DFT results

Q: What does r2SCAN give for LiF [Fm-3m] (in tension along [100], other stresses relaxed)?
A: The elastic modulus E in the small-strain limit is 119 GPa.

Q: What does r2SCAN give for Ti₂AlC [P6₃/mmc] (MAX phase, tensile loading along [0001] under uniaxial-stress conditions)?
A: The elastic modulus E in the small-strain limit is 274 GPa.